{"formula": "SnInPtCa", "sg": "C2/m", "xc": "r²SCAN", "interband ε2 (3 eV)": 13, "interband ε2 (5 eV)": 6.6}